DFT-r2SCAN run on Mo-substituted ZnO (P63mc, Zn-site dopant fraction 1.39%, dopant density 5.9×10²⁰ cm⁻³), periodic doping, neutral charge state, lattice vectors held at pristine r2SCAN values, 3m symmetry at the dopant, SOC off (remark: not checked against measurements) finished: mean energy of the second-lowest minority-spin Mo d level in the conduction band above the valence band edge = 3.81 eV, onset of the second-lowest minority-spin Mo-d level in the conduction band above E_VBM = 3.62 eV, second-lowest minority-spin Mo-d level in the conduction band, top edge vs. VBM = 3.94 eV, occupation of the second-lowest minority-spin Mo d level in the CB = 0.0 %, fraction on Mo of the second-lowest minority-spin Mo d level in the conduction band = 48 %